First-principles data

hydroxylated hexagonal La2O3(0001), with 10.0 OH per nm², band of the antisymmetric La-O stretch of O bonded to Hf and three La (mixed with the Hf-O stretch of OH bonded to Hf and two La; skeletal bend at La bonded to eight O; one mode per cell) at the reacting site after the step O-H* + HfCl4 → O-HfCl3* + HCl, 1.2 nm² cell by DFT-PBEsol (remark: one of several forms of this termination; the product may have lower forms) -> mean length of the stretching bonds 2.489 Å
W2C (ditungsten carbide) in P-31m, Pd-on-W substitution, element-rich limits at μi = μi(pure element) or where a vacancy formation energy reaches zero, other compounds neglected by optB86b-vdW on r²SCAN geometries (remark: not checked against measurements) -> solution energy (W-rich, Pd from bulk Pd) 1.13 eV, solution energy (C-rich, Pd from bulk Pd) 1.05 eV
CHCCHCHCHC/RuAl(110) with mixed Al/Ru termination by RPBE//rev-vdW-DF2 (remark: the same calculation in rev-vdW-DF2 missed its lab check) -> formation energy (against CH4(g) and H2(g)) 7.46 eV
a-In-Ga-O (cation ratio In:Ga = 3:1), O atom (bonded to 2 In and 1 Ga; 2.87 Å from the defect) at an O vacancy holding two H (charge +2; as one H on metal and a hydroxyl; the missing O was bonded to 3 In and 1 Ga; nearest metals Ga at 2.0 Å, In at 2.1 Å, In at 2.2 Å, In at 2.4 Å and In at 3.6 Å) by DFT-r2SCAN (remark: such values missed their lab check; a learned potential made the glass) -> quadrupole coupling C_Q of ¹⁷O 6.34 MHz, field-gradient asymmetry η 0.42
CoAl (cobalt aluminide) in Pm-3m, Al randomly substituted for Co, defect concentration 12% on the Co sublattice, 6.1 per 100 sites overall, FM starting configuration, frozen lattice, orientationally averaged by LDA + Kubo-Greenwood on PBEsol geometries -> residual resistivity of one spin channel alone (spin parallel to the starting moments) 140 μΩ cm, residual resistivity of one spin channel alone (spin antiparallel to the starting moments) 150 μΩ cm
OH-terminated α-cristobalite SiO2(101) with 4.9 single Si-OH groups per nm², band of the antisymmetric Si-Cl stretch of Cl bonded to Si (3 modes per cell) at the reacting site after the step O-SiMe3* + Si2Cl6 → O-Si(SiCl3)Cl2* + SiMe3Cl (earlier: SiMe3(NMe2) binds at O-H and loses NMe2 as HNMe2; SiCl3 = trichlorosilyl), lateral cell size 1.6 nm² by r²SCAN+rVV10 (remark: such values missed their lab check in r2SCAN+rVV10; the product may have lower forms) -> harmonic wavenumber (intensity-weighted mean) 595 cm-1, harmonic wavenumber with D in place of H 592 cm-1
amorphous indium gallium zinc oxide with an atomic ratio of In:Ga:Zn = 3:1:2, Ga atom (bonded to 4 O; 3.89 Å from the defect) at an O vacancy holding two H (charge +2; as one H on metal and a hydroxyl; the missing O was bonded to 4 In; nearest metals In at 2.1 Å, In at 2.3 Å, In at 2.3 Å, In at 2.6 Å and Ga at 3.5 Å) by LAK on r²SCAN geometries (remark: such values missed their lab check; a learned potential made the glass) -> quadrupole coupling C_Q of ⁷¹Ga 11.5 MHz
ordered Mg0.125Zn0.875Se in F-43m, Ir-on-Zn substitution, ordered alloy, Wyckoff 4b, NN: 4 Se, d_avg = 2.47 Å, Δμi = 0 vs. pure elements by r²SCAN with HSE06 band edges (remark: not checked against measurements) -> formation energy with Fermi level in mid gap 3.55 eV, most stable charge with Fermi level in mid gap 0.00 e
GaN(10-10), with one NH2 on each top Ga and one H on each top N, band of the Ga-N stretch of NH2 bonded to Ga (one mode per cell) at the reacting site after the step N-H* + SiMe3(NMe2) → N-SiMe3* + HNMe2, 1.0 nm² cell by DFT-PBEsol (remark: another conformer than in r2SCAN+rVV10; the product may have lower forms) -> harmonic wavenumber 582 cm-1
hydrogen-terminated silicon (111) with one Si-H bond per top-layer atom, etch step I2(g) → I (on a further Si) + I (on a further Si), with the surface's Si-Si parted, and Si-H formed (the first reaction of I2 near the Si-Si back bond of (*Si)3SiI), periodic slab with a lateral area of 1.15 nm² by r²SCAN+rVV10 (remark: its k-points omit Γ, so the gap may be too wide) -> highest occupied level of the slab (before the step, relative to vacuum) -5.22 eV, lowest unoccupied level of the slab (before the step, relative to vacuum) -3.80 eV
bare Mo(110), C atom (bonded to H, 2 C and Ru; one of 5 alike) of intact adsorbed RuCp2, coverage 0.89 per nm² by r²SCAN on r²SCAN+rVV10 geometries (remark: partly dissociated, with a bond stretched by over 18%) -> Bader charge of C (ground state) -0.14 e, Bader charge of C (with the core hole, counting its charge) -1.25 e, adsorbate's gain of Bader electrons with the core hole (which overstates the charge transfer) 0.78, range of the initial-state C 1s shifts over the like atoms (highest less lowest) 0.29 eV
clean (100)-oriented MgO surface, F atom (bonded to Mg of the surface; one of 2 alike) of reacted NF3 (split into FN (on Mg and O) and 2 × F (on Mg)), surface concentration Γ = 0.71 nm⁻² by PBEsol ΔSCF on r²SCAN+rVV10 geometries (remark: not checked against measurements; other products may be lower; less sure, as electrons probably drifted into a level that the hole pulls down) -> core-level F 1s binding-energy shift (relative to F bonded to N in gaseous NF3) -7.81 eV